First-principles data

Crystal, System, Functional, Remark, Result
bare Mo(110) slab, "surface Mo atom (bonded to 10 Mo, and to Cl of the adsorbate; level with the adsorbate-free surface's top heavy atom; one of 5 alike) beside the adsorbed product of the step SiCl4 → SiCl3* + Cl*, adsorbed at an areal density of 0.89/nm²", PBEsol ΔSCF on r²SCAN+rVV10 geometries, "its lab check passed, but had no case like this; the product may have lower forms", "core-level Mo 3d5/2 binding energy (from the Fermi level, calibrated to one measured line) 227.75 eV; core-level Mo 3d5/2 binding-energy shift (relative to the substrate's own line) -0.15 eV"
CH3CH2CH2C/Ir(211), -, optB88-vdW//rev-vdW-DF2, the same calculation in rev-vdW-DF2 missed its lab check, formation energy (against CH4(g) and H2(g)) 1.84 eV
cluster of 5 Bi atoms on the bare (0001) surface of α-Al2O3, "minimum-energy configuration found, non-reacted with the surface", DFT-PBEsol, the same calculation in r2SCAN+rVV10 missed its lab check, binding energy per atom against isolated adatoms (positive if bound) 1.51 eV; energy to detach one atom as an isolated adatom 1.06 eV; binding energy per atom against free atoms (positive if bound) 2.51 eV; energy to split into adsorbed clusters of 3 and 2 atoms 1.20 eV
clean Si(111)-2×2 with adatoms, "band of the umbrella of SiH3 bonded to Si (one mode per cell) at the reacting site after the step SiH4(g) → SiH3* + H* (at an adatom and the nearest rest atom (bare Si and bare Si)), 1.5 nm² supercell", rev-vdW-DF2, not checked against measurements; the product may have lower forms, "infrared intensity (per cell, field normal to the surface) 82 km/mol"
gaseous WCl5(PMe3)⁻, "triplet, anion of: pentachloro(trimethylphosphine)tungsten", ωB97M-V//ωB97X-D3(BJ), "the singlet is spin-contaminated, so the true gap is probably about twice this", electronic energy of the singlet relative to the triplet 0.32 eV
reaction Ni(Cp)* → Ni(cyclo[CCHCHCHCH])* + H* on Al/Ni-terminated NiAl(110) precovered with 1.8 Ni(Cp) per nm², 1.64 nm² surface supercell, optB88-vdW//rev-vdW-DF2, this method puts whole depositions too far uphill, reaction energy (each species adsorbed separately) 0.93 eV
organosilicate glass (SiCOH) with two methyl groups to three Si (modelled as Si27C18O45H54), "one HCl molecule, at one cell's bottleneck, centred 1.64 Å from the nearest atom of the undisturbed glass, closest contact H to O 1.78 Å, at the transition state", r²SCAN+rVV10, "the glass is a bond-switching model; what the saddle joins is unconfirmed; one of the path's saddles is unconfirmed, so the barrier may be too low; a lower path may be missing; the top is approximate, as no saddle converged", harmonic wavenumber of the guest with the glass held still (highest mode) 2530 cm-1; harmonic wavenumber of the guest with the glass held still (2nd highest mode) 600 cm-1; harmonic wavenumber of the guest with the glass held still (3rd highest mode) 460 cm-1; harmonic wavenumber of the guest with the glass held still (4th highest mode) 150 cm-1; harmonic wavenumber of the guest with the glass held still (5th highest mode) 100 cm-1
an isolated pair of neutral S and Hg atoms, "lowest electronic state found, head-on collision, by centre-of-mass energy", scalar-relativistic LDA, not checked against measurements, distance of closest approach (at 1000 eV) 0.603 Å; distance of closest approach (at 3000 eV) 0.4227 Å